* the reaction Mo(NH3)(PF3)* → Mo(PF3)* + NH3* on Mo/N-terminated β-Mo2N(001): harmonic transition-state theory on r2SCAN+rVV10//rev-vdW-DF2 (remark: the same calculation in rev-vdW-DF2 missed its lab check on barriers; the program warned about an electronic state) log10 of the reverse reaction rate per site in s⁻¹ at unit coverages and 300 °C 9.3
* Rh(111) surface reaction *Rh(acac)3 → *Rh(acac)2 + *acac, acac: acetylacetonate: harmonic transition-state theory on RPBE//rev-vdW-DF2 (remark: only an estimate, as no saddle converged) log10 of the reverse reaction rate per site in s⁻¹ at unit coverages and 300 °C 3.7, reactive sticking coefficient at 300 °C (log10) -29.4
* H2(ads) → 2 H(ads) on Ru(0001) covered with 2.0 CH2CHCHCH2 nm⁻², supercell area of 1.02 nm²: harmonic transition-state theory on optB88-vdW//rev-vdW-DF2 (remark: the same calculation in rev-vdW-DF2 missed its lab check on clean surfaces' barriers) log10 of the reverse reaction rate per site in s⁻¹ at unit coverages and 300 °C 8.0, log10 of the probability of reaction per impinging gas molecule at 300 °C, provided the layer does not block it 0.0
* the reaction TiCpCl3* + H* → TiCl3* + CpH* on Si-terminated C49-TiSi2(021) (axes a < c < b): harmonic transition-state theory on optB88-vdW//rev-vdW-DF2 (remark: the same calculation in rev-vdW-DF2 missed its lab check on barriers; the surface itself rearranges; only an estimate, as no saddle converged) log10 of the reverse reaction rate per site in s⁻¹ at unit coverages and 300 °C -0.8
* Br atom transfer from adsorbed SiBrCl3 to the Si-terminated Mo5Si3(110) surface, leaving SiCl3*: harmonic transition-state theory on RPBE//rev-vdW-DF2 (remark: DFT didn't follow the whole path) log10 of the reverse reaction rate per site in s⁻¹ at unit coverages and 300 °C -3.2, reactive sticking coefficient at 300 °C (log10) -13.2
* reaction HCl* → Cl* + H* on Si-terminated tetragonal MoSi2(112) precovered with 4.8 Si per nm², supercell area of 1.24 nm²: harmonic transition-state theory on RPBE//rev-vdW-DF2 (remark: an adsorbed state may be short-lived) log10 of the reverse reaction rate per site in s⁻¹ at unit coverages and 300 °C -1.6
* the reaction AlBrI3* → AlI3* + Br* on Al-terminated Al3Ta(110): harmonic transition-state theory on optB88-vdW//rev-vdW-DF2 (remark: the same calculation in rev-vdW-DF2 missed its lab check on barriers) log10 of the reverse reaction rate per site in s⁻¹ at unit coverages and 300 °C 6.2
* surface reaction TiCl4* + AlH2* → AlH2Cl* + TiCl3* on the Al-terminated γ-TiAl(110) surface: harmonic transition-state theory on optB88-vdW//rev-vdW-DF2 (remark: the same calculation in rev-vdW-DF2 missed its lab check on barriers; a bond is so stretched that an adsorbate may be little more than its pieces) log10 of the reverse reaction rate per site in s⁻¹ at unit coverages and 300 °C 9.1
* conversion of adsorbed IrCl2 and adsorbed hydrogen into adsorbed IrCl and adsorbed HCl on Ir(111): harmonic transition-state theory on rev-vdW-DF2 (remark: this method missed its lab check on barriers) log10 of the reverse reaction rate per site in s⁻¹ at unit coverages and 300 °C 11.6
* CHCHCHCHC* ⟶ CHCHCHC* + CH* dissociation on the mixed Ru/Si-terminated (110) facet of RuSi (CsCl type): harmonic transition-state theory on optB88-vdW//rev-vdW-DF2 (remark: the same calculation in rev-vdW-DF2 missed its lab check on barriers; a lower minimum than the products' lies just after the saddle) log10 of the reverse reaction rate per site in s⁻¹ at unit coverages and 300 °C 9.2
* the reaction Zn(Me-amd)(C2H5)* → Zn(C2H5)* + Me-amd* on Cu(111), Me-amd: N,N'-dimethylacetamidinate: harmonic transition-state theory on r2SCAN+rVV10//rev-vdW-DF2 (remark: the same calculation in rev-vdW-DF2 missed its lab check on barriers; no saddle, as the path falls straight to the products; a reactant or product has no intact minimum) log10 of the reverse reaction rate per site in s⁻¹ at unit coverages and 300 °C 11.7
* splitting of adsorbed SiN into nitrogen and silicon adatoms on the nickel-terminated (100) face of delta-phase Ni2Si (axes chosen so that b < a < c): harmonic transition-state theory on RPBE//rev-vdW-DF2 (remark: the surface itself rearranges) log10 of the reverse reaction rate per site in s⁻¹ at unit coverages and 300 °C 6.5
* the reaction AlH(CH3)2Cl* → AlH(CH3)Cl* + CH3* on Al/Rh-terminated RhAl(110): harmonic transition-state theory on RPBE//rev-vdW-DF2 (remark: only an estimate, as no saddle converged) log10 of the reverse reaction rate per site in s⁻¹ at unit coverages and 300 °C 10.7
* H atom transfer from adsorbed CH2OH to the Si-terminated TaSi2(10-12) surface, leaving CHOH*: harmonic transition-state theory on rev-vdW-DF2 (remark: this method missed its lab check on barriers; the surface itself rearranges) log10 of the reverse reaction rate per site in s⁻¹ at unit coverages and 300 °C 7.3
* elementary step Al(CH3)3Cl* + * → Al(CH3)3* + Cl* on W(110): harmonic transition-state theory on optB88-vdW//rev-vdW-DF2 (remark: the same calculation in rev-vdW-DF2 missed its lab check on barriers; the barrier may be far too high, as the path may not begin at the reactant's lowest pose; further bonds break past the saddle) log10 of the reverse reaction rate per site in s⁻¹ at unit coverages and 300 °C 4.3
* dissociation step O2* → 2O* on the Si-terminated t-WSi2(112) surface: harmonic transition-state theory on RPBE//rev-vdW-DF2 (remark: the surface itself rearranges; it probably has a faster way to split; no saddle, as the path falls straight to the products; a reactant or product has no intact minimum) log10 of the reverse reaction rate per site in s⁻¹ at unit coverages and 300 °C -17.7
* the reaction CN* → C* + N* on Si-terminated TiSi(210) (axes b < c < a): harmonic transition-state theory on r2SCAN+rVV10//rev-vdW-DF2 (remark: the same calculation in rev-vdW-DF2 missed its lab check on barriers; the surface itself rearranges) log10 of the reverse reaction rate per site in s⁻¹ at unit coverages and 300 °C -1.9
* the reaction CNH2* → NH2* + C* on Co/Si-terminated CoSi(100): harmonic transition-state theory on r2SCAN+rVV10//rev-vdW-DF2 (remark: the same calculation in rev-vdW-DF2 missed its lab check on barriers; the surface itself rearranges; the energy of spin polarization is rev-vdW-DF2's; the slab's lower magnetic state isn't used) log10 of the reverse reaction rate per site in s⁻¹ at unit coverages and 300 °C 1.2
* CH3NH* → CH3* + NH* on Si-terminated PtSi(011) (lattice parameters b < a < c): harmonic transition-state theory on optB88-vdW//rev-vdW-DF2 (remark: the same calculation in rev-vdW-DF2 missed its lab check on barriers; the surface itself rearranges) log10 of the reverse reaction rate per site in s⁻¹ at unit coverages and 300 °C -10.9
* Al(CH3)2* + CuCl* → Al(CH3)2Cl* + Cu* on θ-CuAl2(001) (Al termination): harmonic transition-state theory on optB88-vdW//rev-vdW-DF2 (remark: the same calculation in rev-vdW-DF2 missed its lab check on barriers; the surface itself rearranges; the saddle is only one stage's, and another may be higher; DFT didn't follow the whole path) log10 of the reverse reaction rate per site in s⁻¹ at unit coverages and 300 °C 8.8
* Al(N(CH3)2)2(acac)* → Al(N(CH3)2)(acac)* + N(CH3)2* on the Al/Co-terminated CoAl(110) surface, acac: acetylacetonate: harmonic transition-state theory on RPBE//rev-vdW-DF2 (remark: the program warned about an electronic state) log10 of the reverse reaction rate per site in s⁻¹ at unit coverages and 300 °C -4.1, reactive sticking coefficient at 300 °C (log10) -19.4
* the reaction CH3NH2* → CH3* + NH2* on Al-terminated RuAl(100): harmonic transition-state theory on RPBE//rev-vdW-DF2 log10 of the reverse reaction rate per site in s⁻¹ at unit coverages and 300 °C -11.1, reactive sticking coefficient at 300 °C (log10) -13.0
* Mo(PF2)2(PF3)3* fragmentation step giving Mo(PF2)(PF3)3* + PF2* on an Mo(110) slab: harmonic transition-state theory on rev-vdW-DF2 (remark: this method missed its lab check on barriers; the path may not begin at the reactant's pose) log10 of the reverse reaction rate per site in s⁻¹ at unit coverages and 300 °C 7.9
* surface reaction Nb(CH3)3Cl_ads → Nb(CH3)2Cl_ads + CH3_ads on NbSi2(10-12), Si termination: harmonic transition-state theory on RPBE//rev-vdW-DF2 (remark: the surface itself rearranges; the path may rise further; the barrier may be too low, as DFT didn't follow the whole path; only an estimate, as no saddle converged) log10 of the reverse reaction rate per site in s⁻¹ at unit coverages and 300 °C -0.3
* the reaction NH3* + F* → NH2* + HF* on Al-terminated Al3Ti(110): harmonic transition-state theory on r2SCAN+rVV10//rev-vdW-DF2 (remark: the same calculation in rev-vdW-DF2 missed its lab check on barriers) log10 of the reverse reaction rate per site in s⁻¹ at unit coverages and 300 °C 7.3
* formation of Al(CH3)2* and H* from AlH(CH3)2* on the Al/Ni-terminated NiAl(110) slab with CO preadsorbed at a surface density of 8.5 nm⁻², supercell area of 0.94 nm²: harmonic transition-state theory on optB88-vdW//rev-vdW-DF2 (remark: the same calculation in rev-vdW-DF2 missed its lab check on clean surfaces' barriers; the products may have a lower form, or attract) log10 of the reverse reaction rate per site in s⁻¹ at unit coverages and 300 °C 7.6
* decomposition of adsorbed SiIN(C(CH3)(NCH3))(CH3) to adsorbed Me-amd and SiI on Si-terminated IrSi(011) (lattice parameters b < a < c), Me-amd: N,N'-dimethylacetamidinate: harmonic transition-state theory on rev-vdW-DF2 (remark: this method missed its lab check on barriers; an adsorbate has partly split) log10 of the reverse reaction rate per site in s⁻¹ at unit coverages and 300 °C 10.3
* reaction Hf(N(CH3)2)3(NH2)* → Hf(N(CH3)2)2(NH2)* + N(CH3)2* on Hf/N-terminated HfN(100): harmonic transition-state theory on rev-vdW-DF2 (remark: this method missed its lab check on barriers; the program warned about an electronic state) log10 of the reverse reaction rate per site in s⁻¹ at unit coverages and 300 °C 7.0